Calculated properties

Compound	Symmetry	Method	Result	measured
monoclinic KNbOBr4	No. 5	r2SCAN+rVV10	density ρ 4.10 g cm⁻³; ΔE vs. competing phases -19 meV atom⁻¹; cohesive energy per atom 4.06 eV/atom	-
LiBeSb	F-43m	r2SCAN	density ρ 4.50 g cm⁻³; ΔE vs. competing phases -9 meV atom⁻¹; cohesive energy per atom 2.98 eV/atom	-
orthorhombic Tm4IrHg3	No. 65	r2SCAN	density ρ 13.41 g cm⁻³; ΔE vs. competing phases -13 meV atom⁻¹; total density of states (TDOS) at EF 0.50 per eV per atom	-
hexagonal La6YI	No. 187	r2SCAN+rVV10	density ρ 5.94 g cm⁻³; ΔE vs. competing phases 31 meV atom⁻¹; cohesive energy per atom 4.19 eV/atom; total density of states (TDOS) at EF 0.87 per eV per atom	-
MgAu2Sn2	P-4m2	r2SCAN	density ρ 8.54 g cm⁻³; ΔE vs. competing phases 159 meV atom⁻¹; cohesive energy per atom 3.19 eV/atom; total density of states (TDOS) at EF 0.52 per eV per atom	-
tetragonal KCoO2	No. 129	r2SCAN+U	density ρ 3.78 g cm⁻³; ΔE vs. competing phases -32 meV atom⁻¹	density 3.65 g/cm³ (tetragonal, powder, directly measured, not X-ray density)
rhombohedral CsIn6Sn	No. 166	r2SCAN	density ρ 5.74 g cm⁻³; cohesive energy per atom 2.43 eV/atom; total density of states (TDOS) at EF 0.319 per eV per atom	-
Th3P4-type La3Te4	-	r2SCAN	density ρ 6.71 g cm⁻³; ΔE vs. competing phases 15 meV atom⁻¹; cohesive energy per atom 4.84 eV/atom; total density of states (TDOS) at EF 0.93 per eV per atom	-
trigonal ScAl2Se3Br2	No. 164	r2SCAN+D4	density ρ 3.84 g cm⁻³; ΔE vs. competing phases 34 meV atom⁻¹	-
Li7Si2	P-3m1	r2SCAN	density ρ 1.31 g cm⁻³; ΔE vs. competing phases 18 meV atom⁻¹; cohesive energy per atom 2.50 eV/atom; total density of states (TDOS) at EF 0.24 per eV per atom	Li7Si2 (Pbam): density 1.292 g/cm³
AgZnInSe3	Cm	r2SCAN+rVV10	density ρ 5.64 g cm⁻³; ΔE vs. competing phases 18 meV atom⁻¹; cohesive energy per atom 3.19 eV/atom	-
Zn3In2O6	R3m	PBE	density ρ 5.95 g cm⁻³; ΔE vs. competing phases 72 meV atom⁻¹; cohesive energy per atom 3.84 eV/atom	-